First-principles data

- gaseous TaCpCl4: PBE0-D3(BJ) dipole moment 5.74 D, highest occupied molecular orbital (HOMO) energy -7.91 eV, computed HOMO–LUMO gap 4.54 eV, ZPE 238.8 kJ/mol, standard molar entropy S°_m(298 K) 435 J/(mol K), harmonic wavenumber of the strongest infrared band 346 1/cm
- RhCl(CO)₂* + AlH₃* → AlH₃Cl* + Rh(CO)₂* on RhAl(110) (Al/Rh termination): RPBE//rev-vdW-DF2 (remark: further bonds break past the saddle) activation barrier from reactants adsorbed at infinite separation 0.68 eV
- gas-phase dissociation Hdmpd → CH3C(CH)CH3 + CH3CCH2, parent molecule: 2,4-dimethyl-1,3-pentadiene: r²SCAN-D4//ωB97X-D3(BJ) (remark: not checked against measurements) bond strength (BDE, 0 K) 4.34 eV
- dissociative ionization of gas-phase GeCl₃(OH) by electron impact to give GeCl₂(OH)⁺ + Cl + 2e⁻: B2GP-PLYP-D3(BJ)//ωB97X-D3(BJ) (remark: not checked against measurements) thermochemical threshold at 0 K 12.06 eV
- gas-phase dissociative ionization e⁻ + 1-C6H12 → nPr⁺ (rearranged) + allyl + 2 e⁻, parent molecule: 1-hexene, allyl: allyl radical: r²SCAN-D4//ωB97X-D3(BJ) thermochemical threshold at 0 K 9.91 eV
- amorphous mixed oxide of indium, gallium and zinc in the atomic proportions 2:2:1, O atom (bonded to 2 In and 2 Ga; 3.97 Å from the defect) at interstitial H (charge +1; as a hydroxyl; nearest metals Ga at 2.4 Å, In at 2.5 Å, Zn at 2.8 Å, Ga at 2.9 Å and In at 3.4 Å): HSE06 on r²SCAN geometries (remark: such values missed their lab check; a learned potential made the glass) NQCC C_Q for ¹⁷O -1.42 MHz
- H interstitial in amorphous In-Ga-Zn-O (In:Ga:Zn = 3:1:2), average over sites: DFT-r2SCAN (remark: a learned potential made the glass; not checked against measurements; the RPA puts such levels lower in energy) depth of the (+1/-1) level below the conduction band edge with only the hydride included in charge state -1 -1.26 eV
- Zr₃As₂ (Pnma, No. 62), structure optimized with r2SCAN, axes chosen so that a > c > b: DFT-HSE06 areal ballistic conductance for transport normal to the (001) plane 0.243 ×10¹⁵ S/m², areal ballistic conductance for transport normal to the (100) plane 0.227 ×10¹⁵ S/m², areal ballistic conductance for transport normal to the (010) plane 0.205 ×10¹⁵ S/m², areal ballistic conductance for transport normal to the (110) plane 0.209 ×10¹⁵ S/m², areal ballistic conductance for transport normal to the (101) plane 0.247 ×10¹⁵ S/m², areal ballistic conductance for transport normal to the (011) plane 0.214 ×10¹⁵ S/m²
- Mo(321) with adsorbed BH₂Br: RPBE//rev-vdW-DF2 (remark: the same calculation in rev-vdW-DF2 missed its lab check; some starts fell apart, so it may be short-lived) chemisorption or physisorption energy (negative if bound) -2.01 eV, formation energy E_f with respect to gaseous BH₃, HBr and H₂ -2.81 eV
- near-interfacial O_i defect in an a-Al₂O₃/a-InGaZnO₄ stack, amorphous InGaZnO₄ layer, 2.3 Å away from interface 1, bonded to 2 oxygen when the charge is +2, and to 2 gallium and 1 zinc when it is -2: DFT-HSE06 (remark: one site in one model; the defect moves or rebonds away from this site) total spin magnetic moment (q = 0) 0.00 μ_B, shortest bond distance from the O atom, to a neighbouring Ga, charge state 0 1.846 Å, intrinsic atomic orbital (IAO) partial charge of O in charge state 0 -0.93 e
- amorphous SiO2 with one OH group to six Si (modelled as Si36O75H6), reaction Si-OH + H2 → Si-H + H2O of one molecule with one Si-OH bond, at one 1.62 Å bond picked as typical, with the attacked Si bonded to 4 O, and the leaving O to 1 H and 1 Si at an angle of 124° to the bond: PBE0-D3(BJ) on r²SCAN+rVV10 geometries (remark: barely checked against measurements; the glass is a bond-switching model; probably about 0.2 eV too low, to judge by coupled cluster on molecules) barrier height ΔE‡ relative to the infinitely separated molecule and glass 2.24 eV, barrier to reaction from the molecule's energetically most favourable state beside the bond 2.24 eV
- gas-phase reaction NbF5(py) → NbF5 + pyridine, py: pyridine: ωB97M-V//PBE0-D3(BJ) (remark: not checked against measurements) BDE at 298 K 127.2 kJ/mol, reaction Gibbs free energy at 298 K and 1 bar 78 kJ/mol, reaction Gibbs free energy at 500 K and 1 bar 44 kJ/mol, reaction Gibbs free energy at 700 K and 1 bar 10 kJ/mol
- aqueous conversion of [Co(C4H4O6)(H2O)4]⁺ (octahedral, singlet, ligand bound by 1 alcohol O and 1 carboxyl O, protonated at alcohol O and carboxyl O) to [Co(C4H5O6)(OH)(H2O)3]⁺ (octahedral, quintet, ligand bound by 1 alcohol OH and 1 carboxyl O, protonated at alcohol O, carboxyl O and coordinated alcohol O), balanced by liquid water; ligand, in any protonation state: L-tartrate: r²SCAN-D4/SMD//B3LYP-D4 with no outer waters (remark: not checked against measurements) standard Gibbs energy difference (products − reactants) at 25 °C 45.4 kJ/mol
- two-atom system of uncharged Li and Zn in free space, lowest electronic state found, head-on collision, vs. center-of-mass energy: scalar-relativistic MP2 (remark: not checked against measurements) turning-point distance for a collision energy of 1000 eV 0.2661 Å, turning-point distance for a collision energy of 3000 eV 0.1576 Å
- gas-phase dissociative electron attachment e⁻ + Te(tBu)F → Te(tBu)⁻ + F: ωB97M-V//ωB97X-D3(BJ) (remark: not checked against measurements) thermochemical threshold at 0 K 1.84 eV
- oxygen vacancy (V_O) close to the interface between amorphous Al₂O₃ and amorphous In₃GaZn₂O₈, interface 2, depth 0.6 Å into a-In₃GaZn₂O₈, CN(Al) = 1, CN(Ga) = 1, CN(In) = 1: HISS (remark: one site in one model; one charge is only metastable; the glass itself may hold the carrier; not converged with the cell's size; a lower structure may be missing; the same calculation in HSE06 missed its lab check) Fermi level above the amorphous In₃GaZn₂O₈ VBM at which charge states +2 and +1 have equal formation energy 3.55 eV, Fermi level above the amorphous In₃GaZn₂O₈ VBM at which charge states +2 and 0 have equal formation energy 3.26 eV
- clean NiSi(010) slab (Miller indices referred to the Pnma cell with b shortest), Cl atom (bonded to Si; one of 5 alike) of intact adsorbed Si2Cl6, θ = 0.89 nm⁻²: r²SCAN+rVV10 (remark: the thin slab distorts; the surface is metastable, as it has a lower form; at best metastable, as a reacted form is lower) interatomic distance between bonded Cl and Si atoms 2.03 Å, vertical distance above the highest heavy atom of the adsorbate-free surface 5.5 Å
- the gas-phase dissociative electron attachment e⁻ + Y(MeCp) → Y + MeCp⁻: r²SCAN-D4//ωB97X-D3(BJ) (remark: not checked against measurements; a ground state's spin is unsure; an atom's spin-orbit lowering may be too small) thermochemical threshold at 0 K 2.10 eV
- a-Ga-Zn-O (cation ratio Ga:Zn = 2:1), O atom (bonded to 2 Ga and 1 Zn at 1.86 to 2.06 Å), melt-quench model no. 1, without defects: LAK on r²SCAN geometries (remark: such values missed their lab check; a learned potential made the glass) NQCC C_Q for ¹⁷O 4.80 MHz
- reaction in which peracetic acid oxidizes the Si–Ge bond of the SiGe model cluster SiH(GeH₃)F–GeH₃ in water, stepwise oxidative pathway, 1 M etchant, 3 added explicit waters: ωB97M-V/C-PCM//B3LYP-D4 (remark: this method missed its lab check; the change with temperature is unreliable; ωB97M-V's barriers for Ge and SiGe are far above those from measured etch rates) lg(k/s⁻¹) per bond from Eyring theory at 80 °C and c(etchant) = 1 mol/L -2.0
- a-Al₂O₃ (7.2 OH/nm²), reaction Mo(C6H6)2 → Mo(C6H6)* + C6H6 at a full inhibitor layer of aniline (bound by aniline + OH* → C6H6N* + H2O; 4.5 per nm²), less one molecule per cell,, slab cell with a surface area of 1.11 nm²: HSE06-D3(BJ)//r²SCAN+rVV10 (remark: not checked against measurements; a structure isn't fully relaxed; one patch of a glass that a learned potential made; the slab has a lower form) energy of the separated products relative to the separated reactants 1.63 eV
- gas-phase electron-impact dissociative ionization MoBr(CO)₂ + e⁻ → Br⁺ + Mo(CO)₂ + 2e⁻: PBE0-D3(BJ)//ωB97X-D3(BJ) (remark: not checked against measurements; a ground state's spin is unsure) thermochemical threshold at 0 K 15.49 eV
- beta-silicon nitride (P6₃/m, No. 176), complex formed by substitutional carbon on the silicon site and substitutional boron on the silicon site, charge +1, spin 1, about Cs symmetry, nucleus: N with 3 Si at 1.70 to 1.73 Å, 2.59 Å from the atom with the most spin: DD-PBE0 on HSE06 geometries ¹⁴N Fermi contact hyperfine constant 3.43 MHz, nitrogen-14 anisotropic hyperfine parameter (A∥ − a)/2 2.33 MHz, ¹⁴N quadrupole coupling constant e²qQ/h -2.02 MHz, net spin within the atom's Voronoi cell 0.076 electrons
- the gas-phase dissociative ionization e⁻ + TeO2(OH)2 → TeO2(OH) + OH⁺ + 2 e⁻: PBE0-D3(BJ)//ωB97X-D3(BJ) (remark: not checked against measurements) thermochemical threshold at 0 K 15.55 eV